Simulation summary

diffusion of Sn within the plane of the Σ3 (112)/[1$\bar{1}$0] symmetric tilt GB of FCC Rh; r2SCAN (remark: this method missed its lab check); segregation energy from its most stable site in bulk Rh (negative if bound): -0.30 eV
Al diffusion along the coincidence interface of Rh(111) with Ti-terminated TiN(111), matched at 16:13 surface cells, rotated by 13.9°, TiN strained by -0.4% and -0.4%; RPBE (remark: the same calculation in r2SCAN missed its lab check; an idealized interface; metastable, as the host can rebuild around the defect); segregation energy from its most stable site in bulk Rh (negative if bound): -0.01 eV